Computed values

Crystal  Symmetry  Case  Theory  Remark  Result
Nd2ThN3  Immm, No. 71  -  r2SCAN+rVV10  4f moments left out  net magnetic moment 0.00 μB per atom
C4H8O2N4  P-1  -  HSE06+D3  -  calculated least direct gap 3.02 eV; density 1.58 g/cm³; energy above competing phases 117 meV/atom
CsIn2C4  Pmma, No. 51  -  r2SCAN+rVV10, from the optical spectrum  -  plasma energy of the free electrons 4.77 eV
Zr6FeSn2  P-62m, No. 189  -  r²SCAN  -  net magnetic moment 0.00 μB per atom
CuIn3Ir2S8  Imm2, No. 44  -  r²SCAN  -  electronic permittivity 9.29; lowest optical vibration 19 cm⁻¹; highest vibration at Γ, with the longitudinal shift 393 cm⁻¹; largest principal refractive index 3.13; mean Born charge of In 3.25 e
HgBeF4  I41/a, No. 88  temperature: 300  r²SCAN  -  lattice thermal conductivity in its best direction at 300 K by the Boltzmann equation in r2SCAN 2.71 W/(m K); mean lattice thermal conductivity with one isotope of each element at 300 K by the Boltzmann equation in r2SCAN 2.39 W/(m K); mean width of the phonons, as a share of their frequency, in r2SCAN at 300 K 3.9 %; share of the heat-carrying phonons' scattering that is by four-phonon collisions at 300 K by the Boltzmann equation in r2SCAN 11 %; free path beyond which half of the heat is carried at 300 K by the Boltzmann equation in r2SCAN 9.6 nm
Th2Sc  I4/mmm, No. 139  -  PBEsol  -  logarithmic mean energy of the phonons that couple 10.3 meV; London penetration depth without defects 61 nm; coherence length without defects 237 nm; spread of the superconducting gap over the Fermi surface 40 %; product of λ and the phonons' mean square energy 88 meV²
K2Al2Sb2O7  P-3m1  -  r2SCAN with independent particles and HSE06's gap  -  electronic permittivity by independent particles 3.10; Abbe number 25.4; spread of the onset of absorption between polarisations 0.39 eV; absorption coefficient at 589 nm 0.00 per μm
LiCaSb  Pnma, No. 62  -  r²SCAN  -  calculated band gap 1.02 eV
KTaF6  P42/mcm  -  r²SCAN  -  formation energy -3.51 eV per atom
Li3Ti2GeB3O12  I-4, No. 82  -  r²SCAN  -  net magnetic moment 0.00 μB per atom
Li2WO4·H2O  P21, No. 4  -  r²SCAN  without LO-TO splitting  highest zone-center phonon frequency 3731 cm⁻¹
BaNi2Ge  Pnma, No. 62  -  r²SCAN  -  volume 18.9 Å³ per atom
Ca2HgN  Cmcm, No. 63  -  r2SCAN+rVV10  -  ratio of the second-greatest to the greatest of the three principal plasma energies 0.69
K3PtC2  P-31m  -  r²SCAN  -  density 3.08 g/cm³; energy above competing phases 36 meV/atom; cohesive energy 4.02 eV/atom; states at Fermi level 0.11 per eV per atom
ErSc3O6  Ia-3  -  r²SCAN  -  static dielectric constant 16.4
KPb2SbTe4  R3m, No. 160  -  r2SCAN+rVV10  -  formation energy -0.55 eV per atom
orthorhombic barium dichloride  Pnma, No. 62  -  r²SCAN  -  electronic permittivity 3.06; lowest optical vibration at Γ 35 cm⁻¹; highest vibration at Γ, with the longitudinal shift 232 cm⁻¹; mean frequency of the polar vibrations 91 cm⁻¹
BeTiO3  R3c  -  r²SCAN  without LO-TO splitting  highest zone-center phonon frequency 899 cm⁻¹
ZrTi2O3  P-62m, No. 189  -  r2SCAN+rVV10  -  net magnetic moment 0.00 μB per atom
PbLa2S4  Cc, No. 9  -  r²SCAN  -  electronic permittivity 8.59
Bi2SnTe4  R-3m  -  HSE06 with spin-orbit coupling  -  inversion energy by HSE06 (negative if inverted) -0.56 eV; topological band gap by HSE06 0.00 eV
Co2CrO6  C2/m, No. 12  -  r²SCAN  -  formation energy -1.45 eV per atom
Li3InTe2I2  R-3m, No. 166  -  r²SCAN  -  electronic permittivity 6.69